First-principles data

When a Mo-for-Li substitution (MoLi) in ferroelectric LiTaO₃ (R3c) is calculated with DFT-HSE06, the emission FWHM at room temperature for electron capture in charge state +4 is 0.74 eV.

We ran DD-RSH-CAM on a Mg-for-Y substitution (MgY) in bixbyite Y₂O₃ (24d site, 6-fold O coordination, mean distance 2.28 Å) (remark: a charge may not be stable; this method missed its lab check on levels) and found that its emission FWHM at room temperature for electron capture in charge state 0 is 0.74 eV.

When a vanadium-for-Zr substitution in t-ZrO₂ is calculated with DD-RSH-CAM (remark: a charge may not be stable; this method missed its lab check on levels), the emission FWHM at room temperature for electron capture in charge state 0 is 0.88 eV.

When a W-for-Sc substitution (WSc) in cubic Sc₂O₃ (at the 8a Wyckoff position with 6 O nearest neighbours, average distance 2.12 Å) is calculated with DFT-HSE06, the emission FWHM at room temperature for electron capture in charge state +3 is 0.73 eV.

When a Sr-for-Al substitution (SrAl) in sapphire (Al₂O₃) is calculated with DFT-HSE06 (remark: a lower state may be missing; a charge may not be stable; not checked against measurements), the emission FWHM at room temperature for electron capture in charge state 0 is 0.94 eV.

We ran DFT-HSE06 on Re on La's site in hexagonal La2O3 (P-3m1) and found that its emission FWHM at room temperature for electron capture in charge state +3 is 0.81 eV.

We ran DD-RSH-CAM on a K-for-Ga substitution (KGa) in hexagonal GaN and found that its emission FWHM at room temperature for electron capture in charge state -1 is 0.54 eV.

We ran DFT-HSE06 on a Cr-for-Si substitution (CrSi) in sinoite (Si₂ON₂) (remark: this method missed its lab check on levels) and found that its emission bandwidth at room temperature for hole capture by a center of charge -1 is 0.79 eV.